DFT results

the reaction Ru(acac)2* + O* → Ru(CH3C(O)CHC(CH2)O)(acac)* + OH* on Ru(0001), acac: acetylacetonate; RPBE//rev-vdW-DF2; energy barrier measured from the isolated adsorbed reactants 1.03 eV
the reaction MoO2Cl2* + B* → MoO2Cl* + BCl* on Mo(321); r²SCAN+rVV10//rev-vdW-DF2 (remark: the same calculation in rev-vdW-DF2 missed its lab check; only an estimate, as no saddle converged); energy barrier measured from the isolated adsorbed reactants 1.34 eV